DFT results

1. CdF4 (C2/m): r2SCAN r2SCAN gap without the coupling 3.36 eV
2. Ca2SrS3 (Immm): r2SCAN r2SCAN gap without the coupling 2.84 eV
3. Cs3HgCl5 (Pnma): r2SCAN r2SCAN gap without the coupling 3.36 eV
4. Sr4SbAsO (I4mm): r2SCAN r2SCAN gap without the coupling 1.50 eV
5. C24H32Cl4N8O2Pt (P-1): r2SCAN r2SCAN gap without the coupling 1.98 eV
6. ThLi2Cs2Se4 (C2/m): r2SCAN r2SCAN gap without the coupling 2.42 eV
7. Mg2PtO4 (Imma): r2SCAN r2SCAN gap without the coupling 1.54 eV
8. BaZnOTe (P63mc): r2SCAN r2SCAN gap without the coupling 2.60 eV
9. Cu2Ba3Cs2Sb2S10 (C2/m): r2SCAN r2SCAN gap without the coupling 1.57 eV
10. Mg2CaSrCl8 (P2/m): r2SCAN r2SCAN gap without the coupling 5.33 eV
11. Tl10ZnK8 (P4/nnc): r2SCAN r2SCAN gap without the coupling 0.20 eV
12. InBi2O4F (C2/m): r2SCAN r2SCAN gap without the coupling 2.73 eV
13. HfLa2N2Te2 (I4/mmm): r2SCAN r2SCAN gap without the coupling 0.93 eV
14. V3Mg4LiO12 (I-42d): r2SCAN r2SCAN gap without the coupling 3.66 eV
15. CuLuCaSe3 (Cmcm): r2SCAN r2SCAN gap without the coupling 1.36 eV
16. K2UO2Se2 (C2/m): r2SCAN r2SCAN gap without the coupling 1.37 eV
17. Hg2Fr3F7 (I4/mmm): r2SCAN r2SCAN gap without the coupling 1.83 eV
18. CuMgScTe3 (P21/m): r2SCAN r2SCAN gap without the coupling 0.52 eV
19. Rb2Ag2MgCl6 (R-3m): r2SCAN r2SCAN gap without the coupling 3.20 eV
20. K5IO6 (C2/m): r2SCAN r2SCAN gap without the coupling 2.45 eV
21. IrAg2TlCl6 (R-3): r2SCAN r2SCAN gap without the coupling 2.11 eV
22. LaBaSb2Se6 (P21/c): r2SCAN r2SCAN gap without the coupling 0.78 eV
23. CaTeO3 (calcium tellurite) (Pca21): r2SCAN r2SCAN gap without the coupling 3.90 eV
24. CuAgNa2F8 (P-1): r2SCAN r2SCAN gap without the coupling 1.52 eV